Simulation summary

## NbVO5 (Cm)
mBJ results
remark: doubtful
effective mass of electrons: 3.38 m_0

## PbSbS2Br (C2/m), +2% uniaxial strain along [100]
PBE results
effective mass of electrons: 0.32 m_0

## Ga4Al4P7As (P3m1), -0.5% uniaxial strain along [0001]
PBE+D3(BJ) results
effective mass of electrons: 0.33 m_0

## rock-salt RbBr
r2SCAN+D3(BJ) results
effective mass of electrons: 0.38 m_0

## Al4As3Sb (R3m), +1.2% biaxial strain in the (10-10) plane
LDA results
remark: doubtful
effective mass of electrons: 0.09 m_0

## C (Ia-3), -1.2% biaxial strain in the (110) plane
rSCAN results
effective mass of electrons: 0.42 m_0
measured: unstrained C (diamond, Fd-3m): electron mass = 0.386 m_e (single crystal, conductivity, time-resolved cyclotron resonance)

## HfZr3O8 (C2/c)
PBEsol results
effective mass of electrons: 0.80 m_0

## Ta2O5 (C2/m), -1% biaxial strain in the (001) plane
LDA results
effective mass of electrons: 0.43 m_0

## In2GaAlO6 (P-6m2)
LDA results
effective mass of electrons: 0.24 m_0

## Cd3ZnSeTe3 (R3m)
PBEsol results
effective mass of electrons: 0.05 m_0

## BN (P6_3/mmc), +1% biaxial strain in the (0001) plane, other dimensions held
rVV10 results
effective mass of electrons: 0.55 m_0

## CsPbI3 (Pm-3m), on the lattice of CsPbBr3
r2SCAN results
effective mass of electrons: 0.11 m_0

## AgSbTi2O6 (R3), -2.25% biaxial strain in the (0001) plane
LDA+U results
remark: doubtful: it relaxed to a cell whose proportions differ from the given one's by over 8%
effective mass of electrons: 1.09 m_0

## HfZrSnSe6 (P3m1)
revPBE results
effective mass of electrons: 0.43 m_0

## CsAuAgCl3 (Ama2), +3.6% biaxial strain in the (001) plane, other dimensions held
BLYP results
effective mass of electrons: 0.88 m_0

## NaAlTe2 (I4/mcm), -1.5% biaxial strain in the (001) plane
WC results
effective mass of electrons: 0.28 m_0

## CrBr2 (P-1)
PBE+D3(BJ) results
remark: doubtful: the k-points may have missed a band edge, or a crossing of bands
effective mass of electrons: 1.51 m_0

## BiSbTe3, sheet, +3% biaxial strain in its plane
WC results
effective mass of electrons: 0.09 m_0

## Pb2HfTiO6 (Pmm2)
PBEsol results
remark: doubtful
effective mass of electrons: 1.08 m_0

## Hf3GeO8 (C2/m)
vdW-DF2 results
effective mass of electrons: 0.48 m_0

## CdH2O2, sheet
PBEsol+D3(BJ) results
effective mass of electrons: 0.40 m_0

## BiSbGa2Te6, sheet, +1.5% biaxial strain in its plane
GLLB-SC results
effective mass of electrons: 0.23 m_0

## MgGaAlO4 (Imma), -1% biaxial strain in the (001) plane
PBE results
effective mass of electrons: 0.32 m_0

## Na3AlF6 (Fm-3m)
r2SCAN results
effective mass of electrons: 0.58 m_0